HSE06 predicts that amorphous Al$_{0.75}$Mg$_{0.19}$Si$_{0.06}$O$_x$ (remark: a learned potential made the glass) has a calculated energy gap including band tails of 5.046 eV.

HSE06 gives amorphous silicon yttrium lanthanum oxynitride (Si$_{0.63}$Y$_{0.24}$La$_{0.13}$O$_{0.946}$N$_{0.58}$) (remark: a learned potential made the glass) a calculated energy gap including band tails of 4.227 eV.